Simulation summary

r2SCAN predicts that an In atom (bonded to 5 O; 2.70 Å from the defect) at interstitial H (charge -1; as H on metal; nearest metals Ga at 1.6 Å, Ga at 2.5 Å, In at 2.7 Å, Ga at 3.2 Å and Ga at 3.8 Å) in amorphous InGaZnO4 of low density (5.24 g/cm³) (remark: such values missed their lab check, which had only other elements; a learned potential made the glass; usually not the lowest form at this charge) has a quadrupole coupling C_Q of ¹¹⁵In of 137 MHz and a field-gradient asymmetry η of 0.34.